Calculated properties

α-cristobalite SiO2(101) with a single-silanol surface concentration of 4.9 × 10¹⁴ cm⁻², reaction O-H* + SiMe(OMe)3 + MeNH2 → O-SiMe(OMe)2* + MeOH + MeNH2 (first ligand exchange), A_cell = 1.63 nm²
functional: RPBE//r2SCAN+rVV10
remark: r2SCAN+rVV10 missed its lab check on barriers
E_act (adsorbed reactants → TS): 1.21 eV
E(TS) − E(separated reactants): 0.72 eV
reverse activation barrier E_a,r with respect to the adsorbed products: 0.65 eV
largest energy rise from any state to any later state along the reaction coordinate, including product desorption: 1.21 eV